DFT results

compound & space group & case & method & remark & result \\
\hline
LuCoTeSe & No. 156 & - & r2SCAN & - & density of states within about 0.2 eV of the Fermi level 0.686 states/eV per atom; mean Fermi velocity 3.283 10⁵ m/s \\
Au$_{4}$N$_{3}$Br$_{2}$Cl & No. 5 & uniaxial strain ε = +1.5% along [100] & PBE & doubtful & density of states within about 0.2 eV of the Fermi level 0.298 states/eV per atom \\
SbGaSe2Te & Cm & -0.5% biaxial strain in the (100) plane & PBE+D3(BJ) & - & density of states within about 0.2 eV of the Fermi level 0.328 states/eV per atom; energy relative to the unstrained cell 0.333 meV/atom; mean in-plane stress, positive in tension -0.385 GPa \\
FeNbSe$_{4}$ & No. 10 & lattice parameters set to FeNbS$_{4}$ values & rev-vdW-DF2 & - & density of states within about 0.2 eV of the Fermi level 0.586 states/eV per atom; spin polarisation near the Fermi level -13.84 %; largest spin moment on one atom 0.324 μB \\